{"compound": "C18H10Te4", "space_group": "P-1, triclinic", "method": "rVV10", "formation energy [eV per atom]": 0.12}
{"compound": "Au3AgNi2Cr2", "space_group": "Fmmm, orthorhombic", "system": "on the lattice of Cr2Pd2AgAu3", "method": "MACE-MPA-0 (machine-learned potential)", "isotropic shear modulus μ (Hill approximation) [GPa]": 36.74, "VRH-averaged elastic modulus E [GPa]": 96.48, "Poisson's ratio (Voigt–Reuss–Hill average)": 0.313, "longitudinal sound velocity v_l (polycrystalline) [km/s]": 3.434, "transverse elastic wave velocity in the polycrystal [km/s]": 1.792, "θ_D^el [K]": 233.5}
{"compound": "Y3MnAl3Pb2", "space_group": "P-62m", "method": "optPBE-vdW", "calculated energy gap [eV]": 0.00}
{"compound": "AgK2Cs3Sb2", "space_group": "R-3m, rhombohedral", "method": "AM05", "electron band mass [m_e]": 0.17}
{"compound": "MgCaSi2P4", "space_group": "I-4, tetragonal", "method": "r²SCAN", "hole effective mass m_h* harmonically averaged over directions [m_e]": 0.517}
{"compound": "PtNi2IrSc2", "space_group": "C2/m, monoclinic", "method": "r²SCAN", "lattice constant a [Å]": 8.799, "unit-cell edge length b [Å]": 4.836, "c [Å]": 5.328, "ρ [g/cc]": 10.89, "mean nearest-neighbor separation [Å]": 2.601}
{"compound": "CaRb2Cl2Br2", "space_group": "I4/mmm, tetragonal", "method": "PBEsol", "remark": "without LO-TO splitting", "top zone-centre optical mode [cm⁻¹]": 296}
{"compound": "AgYBa2O4", "space_group": "P4/mmm, tetragonal", "system": "at 5 GPa", "method": "HSEsol", "calculated smallest valence-to-conduction band gap at the same k-point [eV]": 3.161}